Simulation summary

Na$_{2}$KAt$_{3}$ (P$\bar{3}$m1) by r2SCAN -> density ρ 4.895 g/cc, avg. NN distance r$_{NN}$ 3.394 Å, unit-cell parameter a 4.835 Å, lattice constant c 11.98 Å, ⟨d⟩ from the Na site to its 6 NNs 3.359 Å
Nb$_{8}$Sn (Fmmm) by r2SCAN -> density ρ 8.649 g/cc, avg. NN distance r$_{NN}$ 2.838 Å, unit-cell parameter a 4.689 Å, lattice constant b 9.916 Å, lattice constant c 14.24 Å, ⟨d⟩ from the Sn site to its 14 NNs 3.071 Å